Ge2Sb2Te5 (space group #166) by vdW-DF3-opt2 → ΔH_f -0.08 eV atom⁻¹ [measured: Ge2Sb2Te5 (layered tetradymite-like, P-3m1): formation enthalpy = -96.16 kJ/mol (298 K, silver-saturated, extrapolated from 455-505 K, EMF of galvanic cells)]
Ir5Bi (space group #11) by r2SCAN meta-GGA → ΔH_f 0.04 eV atom⁻¹
NiFeAl2S5 (space group #12) by r²SCAN+rVV10 → ΔH_f -0.89 eV atom⁻¹
LiMn2Pd3 (space group #51) by r2SCAN meta-GGA → ΔH_f -0.50 eV atom⁻¹
BiRuO4 (space group #5) by r²SCAN+rVV10 → ΔH_f -1.20 eV atom⁻¹
PrNiGe3 (space group #65) by r2SCAN meta-GGA → ΔH_f -0.63 eV atom⁻¹
Ag2Mg2SiO5 (space group Cc) by r2SCAN meta-GGA → ΔH_f -2.17 eV atom⁻¹
LaHf4Mo2 (space group #129) by r2SCAN meta-GGA → ΔH_f 0.02 eV atom⁻¹
Ca2Sb2O7 (space group #4) by r2SCAN meta-GGA → ΔH_f -2.25 eV atom⁻¹
AgCuSb2Te2S2 (space group #31) by vdW-DF3-opt2 → ΔH_f -0.14 eV atom⁻¹
SiTe2 (space group #122) by r2SCAN meta-GGA → ΔH_f -0.10 eV atom⁻¹
Mg2Pd3F15 (space group #2) by r2SCAN meta-GGA → ΔH_f -2.18 eV atom⁻¹
Ag2TaNbTe5 (space group #2) by r²SCAN+rVV10 → ΔH_f -0.31 eV atom⁻¹
WGaSi (space group #129) by r2SCAN meta-GGA → ΔH_f -0.06 eV atom⁻¹
WSeF2 (space group #58) by r²SCAN+U+rVV10 → ΔH_f -1.71 eV atom⁻¹
ScAs3Se6 (space group #11) by r²SCAN+rVV10 → ΔH_f -0.56 eV atom⁻¹
Si8B12P (space group C2/m), no spin by r2SCAN meta-GGA → ΔH_f -0.02 eV atom⁻¹
BaTi3Ga5 (space group P21/m) by r2SCAN meta-GGA → ΔH_f -0.49 eV atom⁻¹
YVSi (space group #129) by r2SCAN meta-GGA → ΔH_f -0.63 eV atom⁻¹
RhRu2O6 (space group Cmmm) by r2SCAN meta-GGA → ΔH_f -1.14 eV atom⁻¹
B6C2F12 (space group R-3) by rev-vdW-DF2 → ΔH_f -2.27 eV atom⁻¹
SrW3 (space group #223) by r2SCAN meta-GGA → ΔH_f 1.71 eV atom⁻¹
CdCoMn2Ti2O8 (space group #44) by r²SCAN+U → ΔH_f -2.34 eV atom⁻¹
NiCoMoS4 (space group #5) by r²SCAN+rVV10 → ΔH_f -0.68 eV atom⁻¹